Computed values

## bixbyite diindium trioxide in #206, O self-interstitial, charge +1, spin 1/2, about C1 symmetry, nucleus: In with 5 O at 2.07 to 2.20 Å, 2.92 Å from the atom with the most spin
r²SCAN on HSE06 geometries results
¹¹⁵In nuclear quadrupole coupling constant: -129 MHz
Voronoi atomic spin population ρ: 0.001 electrons

## indium gallium zinc oxide in #10, interstitial H atom adjacent to an O self-interstitial, Ga and Zn ordered in rows, charge 0, spin 1/2, about C1 symmetry, nucleus: In with 6 O at 2.16 to 2.24 Å, 5.07 Å from the atom with the most spin
r²SCAN on HSE06 geometries results
remark: this charge is never the stable one
¹¹⁵In nuclear quadrupole coupling constant: 189 MHz
Voronoi atomic spin population ρ: 0.000 electrons